Task: estimate the r2SCAN on r2SCAN+rVV10 geometries result for intact adsorbed BuSH on α-cristobalite SiO2(101) with 4.9 single silanols per nm² (coverage 0.61 per nm²).
Answer: vacuum-level shift upon adsorption (vs. the adsorbate-free surface) -0.29 eV

Task: estimate the r2SCAN on r2SCAN+rVV10 geometries result for intact adsorbed AlCl3 on hydroxyl-covered MgO(111) bearing 13.1 bridge-bonded OH per nm² (coverage 1.09 per nm²).
Answer: vacuum-level shift upon adsorption (vs. the adsorbate-free surface) 3.92 eV

Task: estimate the r2SCAN on r2SCAN+rVV10 geometries result for reacted InEt3 (split into C4H10In (on O) and C2H5 (on In)) on bare amorphous InGaZnO4 (coverage 0.86 per nm²) (remark: one small patch, and a learned potential made the glass; other products may be lower).
Answer: vacuum-level shift upon adsorption (vs. the adsorbate-free surface) -1.02 eV

Q: What does r2SCAN on r2SCAN+rVV10 geometries give for intact adsorbed SiI4 on Si(100)-p(2×2) (clean, buckled dimers) (coverage 0.85 per nm²) (remark: at best metastable, as a reacted form is lower)?
A: The vacuum-level shift upon adsorption (vs. the adsorbate-free surface) is -0.58 eV.

Q: What does r2SCAN on r2SCAN+rVV10 geometries give for intact adsorbed HfBr4 on non-crystalline Si3N4 functionalized with NH2 at 4.3 groups/nm² and NH at 4.3 groups/nm² (coverage 0.86 per nm²) (remark: one small patch, and a learned potential made the glass; the surface is metastable, as it has a lower form; at best metastable, as a reacted form is lower)?
A: The vacuum-level shift upon adsorption (vs. the adsorbate-free surface) is 1.80 eV.

Q: What does r2SCAN on r2SCAN+rVV10 geometries give for intact adsorbed MeSO3H on amorphous Al2O3 surface at a coverage of 7.2 OH per nm² (coverage 0.90 per nm²) (remark: one small patch, and a learned potential made the glass; the surface is metastable, as it has a lower form; at best metastable, as a reacted form is lower)?
A: The vacuum-level shift upon adsorption (vs. the adsorbate-free surface) is 0.01 eV.

Task: estimate the r2SCAN on r2SCAN+rVV10 geometries result for intact adsorbed TiCl4 on bare monoclinic-phase HfO2 (-111) substrate (coverage 0.76 per nm²).
Answer: vacuum-level shift upon adsorption (vs. the adsorbate-free surface) 0.41 eV